First-principles data

| formula | symmetry | system | functional | adsorption energy of CO in the RPA [eV] |
|---|---|---|---|---|
| Rh3BSb | P-1 | (001) surface | RPA, on RPBE's structures | -1.35 |